La2WO6 (space group P-3) was studied in DFT (r2SCAN), where its surface energy of the lowest termination of the easiest face equals 0.73 J/m².
Within DFT (r2SCAN), the Ta-Ni-Pd compound Ta₅Ni₁₃Pd₂ (space group Pmmn) is found to have a surface energy of the lowest termination of the easiest face of 2.13 J/m², a work function of the lowest termination of the easiest face of 4.72 eV and a share of Pd in the easiest face as seen from above of 77 %.
Within DFT (r2SCAN), the Ba-Zr-In-Pb compound Ba₄Zr₂₇InPb₄ (space group Cmm2) is found to have a surface energy of the lowest termination of the easiest face of 0.23 J/m² and a work function of the lowest termination of the easiest face of 2.46 eV.
Pt2Si (space group I4/mmm) was studied in DFT (r2SCAN), where its surface energy of the lowest termination of the easiest face equals 1.53 J/m², its work function of the lowest termination of the easiest face equals 5.07 eV and its share of Pt in the easiest face as seen from above equals 69 %.
Within DFT (r2SCAN), BaZr6Pb (space group Cmcm) is found to have a surface energy of the lowest termination of the easiest face of 0.21 J/m² and a work function of the lowest termination of the easiest face of 1.94 eV.
Gd2IrTe (space group Pnma) was studied in r²SCAN+rVV10, where its surface energy of the lowest termination of the easiest face equals 0.67 J/m² and its work function of the lowest termination of the easiest face equals 4.39 eV.
Within DFT (r2SCAN), the lanthanum actinium gallium nitride LaAc₂GaN₃ (space group P2₁) is found to have a surface energy of the lowest termination of the easiest face of 0.59 J/m² and a work function of the lowest termination of the easiest face of 1.35 eV.
the cesium scandium telluride CsSc₆Te₈ (space group P-3) was studied in DFT (r2SCAN), where its surface energy of the lowest termination of the easiest face equals 0.37 J/m² and its work function of the lowest termination of the easiest face equals 3.38 eV.
Within DFT (r2SCAN), KTi3C2O2 (space group R-3m) is found to have a surface energy of the lowest termination of the easiest face of 0.57 J/m² and a work function of the lowest termination of the easiest face of 2.62 eV.
Within DFT (r2SCAN), NbAs (space group Pmmn) is found to have a surface energy of the lowest termination of the easiest face of 0.86 J/m² and a work function of the lowest termination of the easiest face of 4.41 eV.
the cesium tantalum selenide CsTa₂Se₄ (space group Pmm2) was studied in DFT (r2SCAN), where its surface energy of the lowest termination of the easiest face equals 0.19 J/m² and its work function of the lowest termination of the easiest face equals 2.48 eV.
Within r²SCAN+rVV10, the barium yttrium oxide Ba₂YO₃ (space group P4/nmm) is found to have a surface energy of the lowest termination of the easiest face of 0.28 J/m².
Within DFT (r2SCAN), Zr₂HfCa₂C₃O₂ (space group I4/mmm) is found to have a surface energy of the lowest termination of the easiest face of 0.61 J/m² and a work function of the lowest termination of the easiest face of 1.29 eV.
Ba2Ac3AsS4 (space group I4/mmm) was studied in DFT (r2SCAN), where its surface energy of the lowest termination of the easiest face equals 0.36 J/m² and its work function of the lowest termination of the easiest face equals 1.22 eV.
Within r²SCAN+rVV10, BaTaN2 (space group P4/nmm) is found to have a surface energy of the lowest termination of the easiest face of 0.38 J/m² and a work function of the lowest termination of the easiest face of 3.15 eV.
Within DFT (r2SCAN), Cr₁₂V₉Nb₁₆BaSi₈ (space group P-6m2) is found to have a surface energy of the lowest termination of the easiest face of 0.11 J/m² and a work function of the lowest termination of the easiest face of 2.20 eV.